First-principles data

diamond cubic elemental silicon in #227, vacancy-Ge pair (VSi–GeSi), charge -1, spin 3/2, about C3v symmetry, nucleus: Si with 3 Si at 2.36 to 2.37 Å, with the most spin, mean of 3 alike by DD-PBE0 on HSE06 geometries (remark: the ground state is unsure) => net spin on the atom (in its Voronoi cell) 0.421 electrons
4H-carborundum in #186, Mg-for-Si substitution (MgSi), 4H polytype, charge 0, spin 1, on the quasi-cubic site of Si, about Cs symmetry, nucleus: Si with 4 C at 1.85 to 1.90 Å, 3.76 Å from the atom with the most spin, mean of 2 alike by r2SCAN on HSE06 geometries => net spin on the atom (in its Voronoi cell) 0.004 electrons
ferroelectric orthorhombic hafnium dioxide, Si-for-Hf substitution (SiHf), charge +1, spin 1/2, about C1 symmetry, nucleus: Si with 6 O at 1.78 to 1.87 Å, part of the defect, 1.78 Å from the atom with the most spin by HSE06 (remark: the electron may be partly the host's own) => net spin on the atom (in its Voronoi cell) -0.013 electrons, net s spin on the atom (in its PAW sphere) -0.004 electrons, net p spin on the atom (in its PAW sphere) -0.008 electrons, net d spin on the atom (in its PAW sphere) -0.003 electrons
alpha-quartz silicon dioxide, vacancy-vacancy pair (VSi–VO), charge +1, spin 1/2, about C1 symmetry, nucleus: Si with 4 O at 1.57 to 1.90 Å, 1.9 Å from the atom with the most spin by PBEsol on HSE06 geometries (remark: this charge is never the stable one) => net spin on the atom (in its Voronoi cell) -0.002 electrons